Calculated properties

Formula  Symmetry  Method  Volume per atom [A^3/atom]
Pb3F5I  Cmc21  PET-OMat-S (machine-learned potential)  21.5